When an O atom (bonded to 2 In and 2 Ga; 3.86 Å from the defect) at an O vacancy (charge 0; the missing O was bonded to 2 In, 1 Ga and 1 Zn; nearest metals Ga at 1.4 Å, Zn at 1.6 Å, In at 2.5 Å, In at 2.9 Å and Ga at 3.1 Å) in amorphous InGaZnO4 of low density (5.53 g/cm³) is calculated with DFT-r2SCAN (remark: such values missed their lab check; a learned potential made the glass), the C_Q (e²qQ/h) of ¹⁷O is -2.63 MHz and the asymmetry parameter η of the electric field gradient tensor is 0.70.

We ran rev-vdW-DF2//r2SCAN+rVV10 on HfCl4 adsorbed on α-cristobalite SiO2(101) surface with 4.9 NH2 groups per nm² (1.63 nm² supercell) (remark: not checked against measurements; the slab has a lower form; the surface is metastable, as it has a lower form) and found that its molecular ΔE_ads (negative for binding) is -1.43 eV.